Calculated properties

Crystal, Space group, System, Functional, Result
Sn2Ag, Fm-3m, -, GGA-PBE, density of states within about 0.2 eV of the Fermi level 0.519 states/eV per atom
AlInNSb, R3m, +1.5% [0001]/[1-100] shear strain, WC, density of states within about 0.2 eV of the Fermi level 0.248 states/eV per atom; energy relative to the unstrained cell 0.331 meV/atom; shear stress 0.313 GPa